LDA predicts that polar orthorhombic (Pca21) ZrO2 with Y on 6.25% of the cation sites and compensating vacancies on 1.56% of the O sites ((111) film at +1% biaxial strain, one quasi-random Zr30Y2O63 cell, lowest unconstrained path found for polarization reversal in 32 formula units) (remark: not checked against measurements) has a polarisation switching barrier of 19.7 meV per formula unit. PBEsol predicts that Cd-substituted polar orthorhombic Hf0.5Zr0.5O2 with Cd on 3.12% of cation sites and 1.56% of the O sites vacant to compensate it (zero external stress, single Zr16Hf15CdO63 SQS cell, concerted ferroelectric switching by O migration across the cation layers via Pbcm) (remark: not checked against measurements) has a polarisation switching barrier of 150.8 meV per formula unit, an energy difference between the reversed and initial states at fixed dopant positions of 0.7 meV per formula unit and a ferroelectric polarization Ps along c, half of the total reversal 2P_s of 65.2 μC/cm².